Computed values

PET-OMat-S (machine-learned potential) gives a neutral vacancy on the Mo sublattice (14-fold site) in Mo$_4$Cr$_3$ (space group P6/mmm) (28-atom cell, Cr-rich) a formation energy E$_f$ of 2.71 eV.
rVV10 predicts that a neutral vacancy on the Se sublattice (site 2 of 5) in SnPt$_2$SSe$_5$ (space group P3m1) (36-atom cell, from the pure elements) has a formation energy E$_f$ of 1.86 eV.
r2SCAN gives the neutral C interstitial in Zr$_4$Ag (space group I4/mmm) (25-atom cell, Zr-rich) a formation energy E$_f$ of -1.64 eV.
HSE06 predicts that a neutral vacancy on the As sublattice (site 1 of 4) in GaAl$_6$As$_7$ (space group I-4m2) (28-atom cell, from the pure elements) (remark: doubtful: it includes the strain energy of another functional's geometry) has a formation energy E$_f$ of 3.76 eV.
vdW-DF2 gives the neutral O interstitial in Ir$_8$Pt (space group I4/mmm) (27-atom cell, Ir-rich) (remark: doubtful: it includes the strain energy of another functional's geometry) a formation energy E$_f$ of 4.33 eV.
PET-MAD-S 1.6 (machine-learned potential) gives a neutral vacancy on the Nb sublattice in Ti$_3$Nb$_2$Al$_2$ (space group R-3m) (28-atom cell, from the pure elements) a formation energy E$_f$ of 2.27 eV.
r2SCAN+rVV10 predicts that a neutral Fe vacancy (next to 8 Ni and 4 Pt) in Fe4Pt3Ni9 (space group Cmmm) (32-atom cell, from the pure elements) (remark: doubtful: it includes the strain energy of another functional's geometry) has a formation energy E$_f$ of 1.66 eV.
PET-OMAD-S (machine-learned potential) gives a neutral vacancy on the Ta sublattice (site 3 of 4) in Ta$_{15}$Ru (space group Pm-3m) (32-atom cell, Ru-rich) a formation energy E$_f$ of 3.13 eV.
PBEsol predicts that a neutral vacancy on the As sublattice (site 3 of 4) in In$_4$Al$_3$As$_4$Sb$_3$ (space group Imm2) (28-atom cell, from the pure elements) (remark: doubtful) has a formation energy E$_f$ of 2.05 eV.
HSE06 predicts that a neutral vacancy on the Au sublattice in ScNi$_4$Au (space group F-43m) (24-atom cell, from the pure elements) (remark: doubtful: it includes the strain energy of another functional's geometry) has a formation energy E$_f$ of 2.38 eV.
PBEsol gives a neutral vacancy on the Pd sublattice (site 5 of 5) in WPd$_{12}$Sn$_3$ (space group P4/mmm) (32-atom cell, from the pure elements) a formation energy E$_f$ of 1.25 eV.
PBEsol predicts that neutral Zn on the Ti site in TiCoNiZn (space group F-43m) (32-atom cell, from the pure elements) has a formation energy E$_f$ of 0.93 eV.
WC gives a neutral S vacancy in a sheet of Ni2Se3S (36-atom cell, from the pure elements) (remark: doubtful: it includes the strain energy of another functional's geometry) a formation energy E$_f$ of 1.16 eV.
PBEsol gives a neutral Hf self-interstitial in MgY$_2$HfO$_6$ (space group R3) (40-atom cell, from the pure elements) a formation energy E$_f$ of 5.79 eV.
MACE-MPA-0 (machine-learned potential) predicts that a neutral In-on-P antisite (next to 2 Al and 2 In) in In2Al2N3P (space group Pm) (32-atom cell, from the pure elements) has a formation energy E$_f$ of 1.86 eV.
HSE06 predicts that a neutral vacancy on the O sublattice (site 10 of 10) in NbSeO$_5$ (space group P1) (28-atom cell, from the pure elements) (remark: doubtful: it includes the strain energy of another functional's geometry) has a formation energy E$_f$ of 0.60 eV.
HSE06 gives a neutral vacancy on the C sublattice (site 1 of 5) in TiSi$_3$TaC$_5$ (space group P3m1) (40-atom cell, from the pure elements) (remark: doubtful: it includes the strain energy of another functional's geometry) a formation energy E$_f$ of 1.14 eV.
N12 gives neutral Cu on the Pd site in LaPdCuZn (space group R3m) (32-atom cell, from the pure elements) (remark: doubtful: it includes the strain energy of another functional's geometry) a formation energy E$_f$ of 1.06 eV.
PET-OMat-S (machine-learned potential) predicts that a neutral Nb vacancy (site 1 of 2) in Hf2TaNb3C6 (space group P-3m1) (36-atom cell, from the pure elements) has a formation energy E$_f$ of 5.26 eV.
r2SCAN gives a neutral Be vacancy (site 2 of 3) in Be12Pd (space group I4/mmm) (52-atom cell, Be-rich) a formation energy E$_f$ of 0.39 eV.
optB86b-vdW predicts that a neutral N interstitial in CaRu6P4 (space group P-6m2) (33-atom cell, from the pure elements) (remark: doubtful: it includes the strain energy of another functional's geometry) has a formation energy E$_f$ of 1.50 eV.
optB88-vdW predicts that a neutral vacancy on the Fr sublattice in Fr$_2$AsOF$_5$ (space group I4mm) (36-atom cell, from the pure elements) (remark: doubtful: it includes the strain energy of another functional's geometry) has a formation energy E$_f$ of 5.64 eV.
PBEsol predicts that a neutral Pd vacancy (site 2 of 2) in Pt5Pd3 (space group P4/mmm) (32-atom cell, Pt-rich) has a formation energy E$_f$ of 1.20 eV.
PBEsol gives a neutral vacancy on the B sublattice in In$_2$AlBSb$_4$ (space group P1) (32-atom cell, from the pure elements) a formation energy E$_f$ of -1.54 eV.